{"compound": "Si dangling bond (backed by three C) with Sb in place of the Si near the interface of nitrided SiO2 on the polar faces of 4H-SiC", "system": "0.7 Å from interface 1 into the 4H-SiC, Si-face (0001) 4H-SiC in contact with nitrided SiO₂", "method": "DFT (r2SCAN)", "remark": "one site in one model; shallow levels aren't counted", "energetically favoured defect charge q throughout the energy gap of 4H-SiC [e]": 0.00}